Ir₂BaSb₂ [#139]
functional: PET-OMat-S (machine-learned potential)
elastic stiffness c44: 22.90 GPa
polycrystalline Poisson's ratio ν (Hill average): 0.330
longitudinal acoustic velocity (polycrystalline average): 2.998 km s⁻¹
transverse wave speed cT in a polycrystalline solid: 1.509 km s⁻¹
θD^el: 170.7 K

Ru₂LaAgGe₂ [#99]
functional: PET-OMat-S (machine-learned potential)
elastic stiffness c44: 8.11 GPa
polycrystalline Poisson's ratio ν (Hill average): 0.371

In₄BSb₅ [#160]
functional: PET-OMat-S (machine-learned potential)
elastic stiffness c44: 18.03 GPa
polycrystalline Poisson's ratio ν (Hill average): 0.321
empirical Vickers hardness estimate: 2.580 GPa
longitudinal acoustic velocity (polycrystalline average): 3.441 km s⁻¹
transverse wave speed cT in a polycrystalline solid: 1.768 km s⁻¹
θD^el: 184.2 K

BiIn₂As [#122]
functional: PET-OMAD-S (machine-learned potential)
elastic stiffness c44: 25.06 GPa
polycrystalline Poisson's ratio ν (Hill average): 0.311
longitudinal acoustic velocity (polycrystalline average): 3.169 km s⁻¹
transverse wave speed cT in a polycrystalline solid: 1.660 km s⁻¹
θD^el: 172.9 K

HgMgSi₂P₄ [#82]
functional: DFT-PBEsol
elastic stiffness c44: 50.07 GPa
polycrystalline Poisson's ratio ν (Hill average): 0.300
longitudinal acoustic velocity (polycrystalline average): 5.674 km s⁻¹
transverse wave speed cT in a polycrystalline solid: 3.030 km s⁻¹
θD^el: 366.6 K

Bi₄Pb₂ZnCd [#82]
functional: PET-OMAD-S (machine-learned potential)
elastic stiffness c44: 14.17 GPa
polycrystalline Poisson's ratio ν (Hill average): 0.382
longitudinal acoustic velocity (polycrystalline average): 2.408 km s⁻¹
transverse wave speed cT in a polycrystalline solid: 1.053 km s⁻¹
θD^el: 106.1 K

Al₈AgTi₂ [#123]
functional: EAM (force field)
elastic stiffness c44: 32.49 GPa
polycrystalline Poisson's ratio ν (Hill average): 0.342
longitudinal acoustic velocity (polycrystalline average): 5.454 km s⁻¹
transverse wave speed cT in a polycrystalline solid: 2.670 km s⁻¹
θD^el: 341.3 K

KIBr₂ [#166]
functional: HSEsol
elastic stiffness c44: 6.43 GPa

NbLuMg₂O₆ [#146]
functional: SevenNet-0 (machine-learned potential)
elastic stiffness c44: 72.63 GPa
polycrystalline Poisson's ratio ν (Hill average): 0.295
longitudinal acoustic velocity (polycrystalline average): 6.440 km s⁻¹
transverse wave speed cT in a polycrystalline solid: 3.472 km s⁻¹
θD^el: 507.0 K

Ga₅BN₆ [#156]
functional: PET-OMAD-S (machine-learned potential)
elastic stiffness c44: 87.59 GPa
polycrystalline Poisson's ratio ν (Hill average): 0.353
empirical Vickers hardness estimate: 9.702 GPa

Al₆PAs₂Sb₃ [#156]
functional: PET-MAD-S 1.6 (machine-learned potential)
elastic stiffness c44: 30.51 GPa
polycrystalline Poisson's ratio ν (Hill average): 0.265
empirical Vickers hardness estimate: 4.998 GPa
longitudinal acoustic velocity (polycrystalline average): 5.210 km s⁻¹
transverse wave speed cT in a polycrystalline solid: 2.946 km s⁻¹
θD^el: 330.6 K

Bi₃Cd₄Cs [#123]
functional: PET-MAD-S 1.6 (machine-learned potential)
elastic stiffness c44: 10.02 GPa
polycrystalline Poisson's ratio ν (Hill average): 0.294
longitudinal acoustic velocity (polycrystalline average): 2.178 km s⁻¹
transverse wave speed cT in a polycrystalline solid: 1.175 km s⁻¹
θD^el: 120.5 K